Computed values

Task: estimate the SevenNet-0 (machine-learned potential) result for Mo1 S7 Se1 Ta3 (space group No. 156) (remark: doubtful: it includes the strain energy of another functional's geometry).
Answer: formation energy -0.99 eV atom⁻¹

Q: What does PBEsol give for ordered Ga1.5Al0.5O3 (space group No. 8)?
A: The formation energy is -2.19 eV atom⁻¹.

Task: estimate the LDA result for AgIn4 intermetallic (space group No. 68) (remark: doubtful: it includes the strain energy of another functional's geometry).
Answer: formation energy 0.03 eV atom⁻¹

Q: What does LDA give for Pb3Sn5 intermetallic (space group No. 21) (remark: doubtful: it includes the strain energy of another functional's geometry)?
A: The formation energy is 0.05 eV atom⁻¹.